According to DFT (r2SCAN), ScRhPdPt in Pmmm, No. 47 has an EFG Vzz (Pt) of -11.7 ×10²¹ V/m² and a ηQ(Pt) of 0.08. According to r2SCAN+U+rVV10, HgFeBr4 in P-42c has an EFG Vzz (Hg) of -0.99 ×10²¹ V/m², a ηQ(Hg) of 0.00, a magnitude of e²qQ/h at the Hg site of 9.24 MHz and a position of the highest-frequency peak in the mercury NQR spectrum of 4.62 MHz. According to DFT (r2SCAN), WRh3Pt in P-1, No. 2 has an EFG Vzz (Pt) of -2.78 ×10²¹ V/m² and a ηQ(Pt) of 0.80. According to DFT (r2SCAN), LaIr3Si7 in R-3c, No. 167 has an EFG Vzz (Ir) of -13.9 ×10²¹ V/m² and a ηQ(Ir) of 0.71.